NbRhP (Pnma) / r2SCAN / elastic Debye temperature θ_D 439.4 K
MgLa2VO6 (R-3) / r2SCAN / maximum site-projected spin moment 0.832 μ_B